Computed values

crystal & system & method & remark & gallium-71 quadrupolar coupling C_Q [MHz] & η$_{Q}$ \\
\hline
InGaZnO$_{4}$ in the amorphous phase & Ga atom (bonded to 4 O; 3.65 Å from the defect) at interstitial H (charge -1; as H on metal; nearest metals Zn at 1.7 Å, Zn at 1.8 Å, Ga at 3.0 Å, Ga at 3.0 Å and Zn at 3.2 Å) & r²SCAN & such values missed their lab check; a learned potential made the glass; usually not the lowest form at this charge & -21.3 & 0.20 \\